First-principles data

CuNbO3 in R3c by DFT (r2SCAN) => density 6.12 g/cm³, energy above competing phases 75 meV/atom, cohesive energy 5.85 eV/atom